DFT results

| formula | symmetry | system | functional | remark | electron affinity [eV] |
|---|---|---|---|---|---|
| YHBrI | P63mc, hexagonal | 2D form, layer number N = 1 | rVV10 | doubtful | 2.85 |